With optB88-vdW, we obtain for chromium-site tungsten (8-fold site) in tetragonal Cr$_{3}$Mo$_{4}$ [No. 139] (1 of 15 replaced) (remark: doubtful: it includes the strain energy of another functional's geometry) a substitution energy E$_{sub}$ of 0.06 eV.
Calculations on vanadium-site nickel in tetragonal HO$_{2}$SrV [No. 123] (1 of 8 replaced) with DFT-PBEsol (remark: doubtful) yield a substitution energy E$_{sub}$ of 2.01 eV.
With DFT-PBEsol, we obtain for silicon-site lead (site 5 of 7) in trigonal Ge$_{5}$Si$_{7}$Sn$_{4}$ [No. 156] (1 of 21 replaced) a substitution energy E$_{sub}$ of 0.44 eV.
With DFT-PBEsol, we obtain for cobalt-site nickel in cubic CoFe$_{2}$Ge [No. 216] (1 of 8 replaced) a substitution energy E$_{sub}$ of 0.11 eV.
Calculations on iodine-site bromine (next to 2 Mg and 1 Sr) in a sheet of I$_{6}$Mg$_{2}$Sr (1 of 18 replaced) with DFT (r2SCAN) yield a substitution energy E$_{sub}$ of -0.58 eV.
With DFT-PBEsol, we obtain for nickel-site cadmium in rhombohedral InNiO$_{3}$ [No. 161] (1 of 8 replaced) (remark: doubtful) a substitution energy E$_{sub}$ of 0.15 eV.
Calculations on Sn substituting for Bi in Ba2Bi [I4/mmm] (1 in 10) with hybrid DFT (HSE06) yield a substitution energy E$_{sub}$ of 0.77 eV.
Calculations on phosphorus-site sulfur (site 2 of 3) in orthorhombic Al$_{2}$As$_{3}$In$_{4}$P$_{3}$ [No. 25] (1 of 6 replaced) with hybrid DFT (HSE06) (remark: doubtful: it includes the strain energy of another functional's geometry) yield a substitution energy E$_{sub}$ of 0.61 eV.